DFT results

trigonal Cd2Hg2SSe3 in P3m1, no. 156 by MACE-MPA-0 (machine-learned potential) → formation enthalpy -0.41 eV per atom
SnSi4C2Ge3 in Cm, Bi substituting for Si (next to 2 C), 1 in 12 by HISS → N(E) within ~0.4 eV of E_F 0.113 states/eV per atom
Nb2Rh in I4/mcm by r2SCAN meta-GGA → volume per atom 17.1 Å³ per atom
CoSb2F12 in P-1, sheet, 2 layers by HSE06 hybrid DFT → theoretical E_g 4.57 eV
monoclinic Hf5C3Sn2 in C2/m, no. 12, neutral Sn monovacancy (VSn), 30 atoms per supercell by r2SCAN+SOC → N(E) within ~0.4 eV of E_F 0.344 states/eV per atom
monoclinic Cd3Zn2Te3Se2 in Cm, no. 8 by DFT (PBEsol) → formation enthalpy -0.45 eV per atom
trigonal Hg4Mg8TeS7Se4 in P3m1, no. 156 by MACE-MPA-0 (machine-learned potential) → volume per atom 26.6 Å³ per atom
monoclinic GaAl3P3As in Pm, no. 6, neutral Al-on-P antisite defect (AlP) (next to 3 Al and 1 Ga), 32 atoms per supercell by DFT (PBEsol) (remark: doubtful: the moment doesn't fit the electron count, so bands are partly filled on this k-mesh) → total magnetic moment per cell 1.472 μB, maximum local spin moment 0.122 μB
orthorhombic W2Cr in Cmcm, no. 63 by DFT (PBEsol) → N(E) within ~0.2 eV of E_F 0.549 states/eV per atom
lime (CaO), O-site Ge (GeO), Ge doping level: 12.5% by r2SCAN0 (remark: doubtful) → theoretical largest E_g near the Fermi energy 1.153 eV [experiment: undoped CaO (Fm-3m): band gap 7.0 eV]
orthorhombic MnCr2TeO8 in Cmmm, no. 65, neutral O monovacancy (VO) (next to 2 Cr and 1 Mn), 24-atom cell, μ_i = μ_i(pure element) by r2SCAN meta-GGA (remark: not the ground state; doubtful: it includes the strain energy of another functional's geometry) → ΔE_f 4.06 eV
trigonal Hf2Pd3In (10-10) surface in P-3m1, no. 164, slab thickness = 4.0 Å by HSE06 hybrid DFT → vacuum work function 3.92 eV
hexagonal Sc3RuCo2Sn3 in P-62m, no. 189, Sn-site Bi (BiSn), 1 out of 9 by r2SCAN meta-GGA → N(E) within ~0.4 eV of E_F 0.560 states/eV per atom, near-E_F spin polarization -25.27 %, total magnetic moment per cell 3.534 μB, maximum local spin moment 1.374 μB
trigonal CaAu2AgZn2 (11-20) surface in P-3m1, no. 164, slab thickness = 8.9 Å by HSE06 hybrid DFT (remark: doubtful: it includes the strain energy of another functional's geometry) → surface energy 0.91 J/m2
tetragonal Y2VAsO8 in I-4m2, no. 119 by revTPSS → volume per atom 13.4 Å³ per atom
Au4Sn2Bi3 in C2/m, (100) surface, 11.8 Å film by r2SCAN meta-GGA → surface energy 0.44 J/m2
Zr2Nb2C3 in R-3m by r2SCAN meta-GGA → unit-cell parameter a 3.225 Å, c-axis lattice parameter 31.66 Å, crystal density 7.063 g cm⁻³, average nearest-neighbor distance 2.259 Å, shortest interatomic contact 2.248 Å
trigonal Ti2TaC2N in P-3m1, no. 164, neutral C monovacancy (VC), 24-atom cell, μ_i = μ_i(pure element) by SevenNet-0 (machine-learned potential) → ΔE_f 1.05 eV
tetragonal ScPd2Ni in P4/mmm, no. 123 by MACE-MPA-0 (machine-learned potential) → bulk elastic modulus 139 GPa
cubic ordered Sn0.5Si2.5N4 in F-43m, no. 216 by AM05 → volume per atom 9.1 Å³ per atom
NiPdIr4Si4 in C2/m by DFT (PBEsol) → bulk elastic modulus 230 GPa
CaMgAg4Au in I-4m2 by DFT (PBEsol) → volume per atom 19.1 Å³ per atom
tetragonal NpRh2Ge2 (100) surface in I4/mmm, no. 139, slab thickness = 4.0 Å by DFT-LDA (remark: doubtful: it includes the strain energy of another functional's geometry) → surface energy 1.73 J/m2
MgNi5P2 in Immm, (010) surface, 12.7 Å film by SevenNet-0 (machine-learned potential) → surface energy 1.47 J/m2